DFT (r2SCAN) gives the tantalum niobium tungsten oxide TaNbW2O8 (Pm) a lattice parameter a of 4.965 Å, a lattice constant b of 2.768 Å, a unit cell dimension c of 9.937 Å, a crystal density of 9.357 g/cm3, an average nearest-neighbor distance of 1.981 Å and a lattice parameter β (conventional cell) of 90.07 degrees. In the lab, ScAlO3 (perovskite, Pnma) at ambient pressure shows a density of 4.28 g/cm³. DFT-PBEsol gives scandium orthoaluminate (I4/mcm) (at a pressure of 12 GPa) a lattice parameter a of 4.997 Å, a unit cell dimension c of 7.102 Å, a crystal density of 4.493 g/cm3, an average nearest-neighbor distance of 1.881 Å, a shortest center-to-vertex distance in the Al coordination polyhedron of 1.775 Å and a largest Al–ligand distance in the first coordination shell of 1.849 Å. DFT-PBEsol gives hafnium zirconate (P-4m2) ((001) biaxial strain, ε = -1.6%) a lattice parameter a of 3.512 Å, a unit cell dimension c of 5.193 Å, a crystal density of 8.652 g/cm3, an average nearest-neighbor distance of 2.051 Å, a shortest center-to-vertex distance in the Zr coordination polyhedron of 2.057 Å and a largest Zr–ligand distance in the first coordination shell of 2.057 Å. DFT-PBEsol predicts that the lead ruthenium arsenide PbRuAs2 (R3m) has a lattice parameter a of 4.050 Å, a unit cell dimension c of 21.01 Å, a crystal density of 7.645 g/cm3 and an average nearest-neighbor distance of 2.447 Å. PBE+U gives NaTlMnO2 (P21/c) a lattice parameter a of 8.547 Å, a lattice constant b of 6.151 Å, a unit cell dimension c of 6.358 Å and a lattice parameter β (conventional cell) of 102.5 degrees. DFT (r2SCAN) predicts that Ta5NbC2N4 (Cm) (+1.5% uniaxial strain along [001]) has a lattice parameter a of 10.48 Å, a lattice constant b of 5.836 Å, a unit cell dimension c of 5.327 Å, a crystal density of 12.69 g/cm3, an average nearest-neighbor distance of 2.098 Å and a shortest center-to-vertex distance in the Ta coordination polyhedron of 2.050 Å. DFT-PBEsol predicts that the lithium vanadium fluoride LiVF3 (R-3) ((0001) biaxial strain, ε = -3%) has a lattice parameter a of 4.677 Å, a unit cell dimension c of 15.43 Å, a crystal density of 3.916 g/cm3, an average nearest-neighbor distance of 1.917 Å, a shortest center-to-vertex distance in the Li coordination polyhedron of 1.885 Å and a largest Li–ligand distance in the first coordination shell of 2.086 Å. DFT-PBE predicts that the chromium molybdenum nitride CrMoN2 (P-3m1) ((0001) biaxial strain, ε = +3%) (remark: doubtful) has a lattice parameter a of 2.879 Å, a unit cell dimension c of 5.314 Å, a crystal density of 7.662 g/cm3, an average nearest-neighbor distance of 2.100 Å, a shortest center-to-vertex distance in the N coordination polyhedron of 2.071 Å and a largest N–ligand distance in the first coordination shell of 2.187 Å. DFT (r2SCAN) gives Ag2PbGeTe4 (Ama2) a lattice parameter a of 11.19 Å, a lattice constant b of 11.45 Å, a unit cell dimension c of 7.928 Å, a crystal density of 6.579 g/cm3, an average nearest-neighbor distance of 2.703 Å and a shortest center-to-vertex distance in the Pb coordination polyhedron of 3.135 Å. DFT-PBE predicts that the cadmium zinc oxide CdZnO2 (Cm) (ε_[010] = +1%, uniaxial) has a lattice parameter a of 11.37 Å, a lattice constant b of 3.444 Å, a unit cell dimension c of 5.982 Å, a crystal density of 6.045 g/cm3, an average nearest-neighbor distance of 2.053 Å and a shortest center-to-vertex distance in the O coordination polyhedron of 1.985 Å. DFT-PBE predicts that Ge2Si3 (R3m) has a lattice parameter a of 3.941 Å, a unit cell dimension c of 48.28 Å, a crystal density of 3.521 g/cm3 and an average nearest-neighbor distance of 2.398 Å. DFT-PBEsol gives Pd3Ni3GeSi2 (P-6) (at a pressure of 12 GPa) a lattice parameter a of 6.048 Å, a unit cell dimension c of 3.397 Å, a crystal density of 9.632 g/cm3, an average nearest-neighbor distance of 2.330 Å, a shortest center-to-vertex distance in the Ni coordination polyhedron of 2.275 Å and a largest Ni–ligand distance in the first coordination shell of 2.313 Å.